Computed values

DFT-HSE06 predicts that Zr2BiNaO6 (space group C2/m) has a density of 5.054 g/cc, a mean NN distance of 2.052 angstrom, an a-axis length of 11.21 angstrom, a b-axis lattice constant of 5.741 angstrom, a unit-cell edge length c of 5.663 angstrom and a lattice angle β of the conventional cell of 113.1 deg. DFT-PBEsol predicts that Ag3Ni (space group P4/nmm) has a density of 10.54 g/cc, a mean NN distance of 2.674 angstrom, an a-axis length of 2.846 angstrom, a unit-cell edge length c of 14.87 angstrom and an avg. 1NN shell distance (Ag site) of 2.838 angstrom. DFT-r2SCAN predicts that Mo3W2 (space group C2/m) has a density of 13.77 g/cc, a mean NN distance of 2.736 angstrom, an a-axis length of 13.03 angstrom, a b-axis lattice constant of 4.478 angstrom, a unit-cell edge length c of 2.737 angstrom and a lattice angle β of the conventional cell of 98.06 deg. r²SCAN+D3(BJ) predicts that C8H6P2O2Te4 (space group P-1) (at 1.5 GPa) has a density of 3.717 g/cc, a mean NN distance of 1.438 angstrom and an average nearest-neighbor distance at the 3-coordinate P site of 1.783 angstrom. DFT-r2SCAN gives Ir5MnV4 (space group P4/mmm) a density of 14.54 g/cc, a mean NN distance of 2.636 angstrom, an a-axis length of 2.796 angstrom, a unit-cell edge length c of 17.82 angstrom and an average nearest-neighbor distance at the 12-coordinate Mn site of 2.742 angstrom. DFT-HSE06 gives Zn2Al2SiGeO8F2 (space group C2) a density of 4.556 g/cc, a mean NN distance of 1.767 angstrom, an a-axis length of 5.913 angstrom, a b-axis lattice constant of 8.612 angstrom, a unit-cell edge length c of 7.081 angstrom and a lattice angle β of the conventional cell of 114.1 deg. DFT-r2SCAN gives Sn2Cd3RhLa3 (space group P-62m) a density of 7.675 g/cc, a mean NN distance of 2.927 angstrom, an a-axis length of 7.518 angstrom, a unit-cell edge length c of 4.837 angstrom and an average nearest-neighbor distance at the 6-coordinate Cd site of 2.971 angstrom. DFT-PBEsol predicts that Li3NaO4 (space group P1) (P1 atomic arrangement) (remark: doubtful: the cells may differ in a second way, such as a distortion that only some of them made, so their differences needn't come from the stated change) has a density of 2.233 g/cc and a mean NN distance of 1.764 angstrom. DFT-PBEsol predicts that PbCu2Dy (space group Fm-3m) has a density of 11.26 g/cc, a mean NN distance of 2.876 angstrom, an a-axis length of 6.642 angstrom and an average nearest-neighbor distance at the 8-coordinate Cu site of 2.876 angstrom. DFT-r2SCAN gives YIn3Sc2N6 (space group P3m1) a density of 6.676 g/cc, a mean NN distance of 2.316 angstrom, an a-axis length of 3.310 angstrom, a unit-cell edge length c of 15.92 angstrom and an average nearest-neighbor distance at the 6-coordinate Y site of 2.363 angstrom. DFT-r2SCAN gives AgIr (space group Pm-3m) a density of 16.03 g/cc, a mean NN distance of 2.723 angstrom, an a-axis length of 3.144 angstrom and an average nearest-neighbor distance at the 8-coordinate Ag site of 2.723 angstrom. HSE06+D3 gives SnZrHfSe6 (space group R-3) (R-3 site ordering, fraction of unlike pairs = 100%) a density of 6.015 g/cc, a mean NN distance of 2.675 angstrom, an a-axis length of 6.552 angstrom and a unit-cell edge length c of 38.42 angstrom.